According to r2SCAN, the bcc W(110)/melt-quenched W2C/bcc W(110) junction with a W2C thickness of about 10 Å (most stable of 3 small samples, stacking sequence given bottom to top, close-packed rows aligned) (remark: a learned potential made the glass; the film has reacted with the leads) has a mean Bader charge of the interlayer's W atoms of 0.64 e and a mean Bader charge of the interlayer's C atoms of -1.50 e.
According to r2SCAN, the fcc Rh(111) – a-W2C – fcc Rh(111) junction, a-W2C melt-quenched and about 10 Å thick (minimum energy among 3 small samples, stack listed from the bottom, parallel close-packed rows, electrodes aligned with each other) (remark: a learned potential made the glass) has a mean Bader charge of the interlayer's W atoms of 0.89 e and a mean Bader charge of the interlayer's C atoms of -1.52 e.
At the r2SCAN level, the bcc W(110)/melt-quenched W5Si3/bcc W(110) junction with a W5Si3 thickness of about 10 Å (most stable of 3 small samples, stacking sequence given bottom to top, close-packed rows aligned) (remark: a learned potential made the glass; the film has at least partly crystallized) shows a mean Bader charge of the interlayer's W atoms of 0.18 e and a mean Bader charge of the interlayer's Si atoms of -0.37 e.
At the r2SCAN level, the hcp Ru(0001) / about 10 Å of melt-quenched W2N / hcp Ru(0001) junction (the lowest in energy of 3 small samples, listed from the bottom up, close-packed rows parallel) (remark: a learned potential made the glass) shows a mean Bader charge of the interlayer's W atoms of 0.84 e and a mean Bader charge of the interlayer's N atoms of -1.51 e.